When L10 HgPt is calculated with PET-OMat-S (machine-learned potential), the B0 is 142 GPa.
When Al2PSb in R3m is calculated with PBE0@PBE, the computed minimum direct band gap is 1.673 eV.
We ran PBE on BiPd2As in P-6m2, no. 187 and found that its density of states at the Fermi energy is 0.450 states/eV per atom, its avg. Fermi velocity vF is 8.070 10⁵ m/s, its Voigt–Reuss–Hill shear modulus is 13.55 GPa, its isotropic Young's modulus in the Voigt–Reuss–Hill (VRH) scheme is 38.93 GPa, its C11 is 114.6 GPa and its C12 is 96.76 GPa.
We ran PBE on SbBP2 in P-4m2, no. 115 and found that its N(E) within ~0.2 eV of EF is 0.326 states/eV per atom and its avg. Fermi velocity vF is 7.690 10⁵ m/s.
When ZrLa2PbO6 in R32, no. 155 is calculated with PBEsol, the formation energy per atom is -2.73 eV atom⁻¹.
We ran PBE on CdSn2O3 in C2/m and found that its harmonic average of the effective mass of holes over crystal directions is 1.836 m0.
We ran SevenNet-l3i5 (machine-learned potential) on In2GaAsN4 in I-4 and found that its volume per atom is 14.4 Å³ per atom.
When CoPt3Ni2Si3 in P3m1 is calculated with vdW-DF-C09, the computed energy band gap is 0.00 eV.
We ran r2SCAN+D3(BJ) on TiHf2Se4Te2 in P3m1, no. 156 (+1.6% (0001) biaxial strain) and found that its out-of-plane strain normal to (0001) is -0.773 %.
When YScInN3 in Cmmm is calculated with HSE06, the computed energy band gap is 1.64 eV.
When SnHfO4 in Cmmm, no. 65 ([100] axis strained by +2.4%, remaining dimensions unchanged) is calculated with HSE06@PBE, the computed energy band gap is 3.93 eV.
When CrMoSb4 in P2, no. 3 is calculated with PBE, the N(E) within ~0.4 eV of EF is 0.646 states/eV per atom and the largest atomic spin magnetic moment is 2.779 μ_B.
When In3Ag5Sb4 in Pmm2, no. 25 (-1.6% (001) biaxial strain) is calculated with revPBE, the N(E) within ~0.4 eV of EF is 0.372 states/eV per atom.
We ran GFN1-xTB (tight binding) on SnSi3CGe3 in Pmm2, no. 25 (-3.6% (001) biaxial strain) and found that its volume per atom is 19.4 Å³ per atom.
When ZnSrNF in P4/nmm, no. 129 is calculated with GW (G0W0 from PBE), the computed minimum direct band gap is 2.342 eV.
When Ga3P2As in P3m1, no. 156 (-0.8% (0001) biaxial strain) is calculated with CHGNet 0.3.0+D3(BJ) (machine-learned potential), the strain energy is 0.829 meV atom⁻¹ and the mean biaxial stress (tension positive) is -0.784 GPa.